Calculated properties

Within HSE12s, the (010) surface of NiCu₅Al₆ (No. 65) (12.3 Å thick) (remark: doubtful: the k-mesh, or the interpolation on it, may be too coarse) is found to have an E_vac − EF of 4.6 eV.

Within LDA, the (110) surface of FeCoSb4 (P2/m) (11.2 Å film) (remark: doubtful) is found to have an E_vac − EF of 4.7 eV.

The (101) surface of CuHfP₂ (No. 129) (9.9 Å thick) was studied in r2SCAN+SOC, where its E_vac − EF equals 5.0 eV.

Within PBEsol, the (100) surface of YNbN₂ (No. 62) (11.2 Å thick) is found to have an E_vac − EF of 3.9 eV.

Within HSE06, the (010) surface of CrPd2Au6 (C2/m) (4.0 Å film) (remark: not the ground state) is found to have an E_vac − EF of 5.1 eV.

Within MS-PBEl, the (001) surface of Zr₂Nb₂C₃ (No. 12) (5.3 Å thick) is found to have an E_vac − EF of 3.5 eV.

Within HSE06, the (0001) surface of MoPt3Ni3 (P63/m) (8.6 Å film) is found to have an E_vac − EF of 5.3 eV.

The (100) surface of Sc3InN4 (Pmmn) (8.0 Å film) was studied in TASK, where its E_vac − EF equals 3.2 eV.

The (010) surface of ordered W₀.₅Mo₀.₅ (No. 67) (8.9 Å thick) was studied in PBEsol, where its E_vac − EF equals 4.8 eV.

The (100) surface of Ca₃Zn (No. 62) (7.9 Å thick) was studied in LDA, where its E_vac − EF equals 1.6 eV.

The (101̄1) surface of Ca₄Au₂Ge (No. 166) (4.3 Å thick) was studied in PBEsol, where its E_vac − EF equals 2.5 eV.

The (010) surface of Pd₂Au₃In₈ (No. 65) (13.0 Å thick) was studied in N12, where its E_vac − EF equals 4.0 eV.

Within LDA, the (100) surface of Ag₅Cu₃ (No. 12) (4.5 Å thick) is found to have an E_vac − EF of 4.5 eV.

The (100) surface of Hf₂TaMoSi₂ (No. 31) (3.5 Å thick) was studied in r2SCAN+SOC, where its E_vac − EF equals 3.8 eV.

The (110) surface of AuAgIn (No. 107) (10.1 Å thick) was studied in r2SCAN+SOC, where its E_vac − EF equals 4.5 eV.

Within r2SCAN+SOC, the (110) surface of Ca₃Pd₂Au (No. 123) (7.4 Å thick) is found to have an E_vac − EF of 3.2 eV.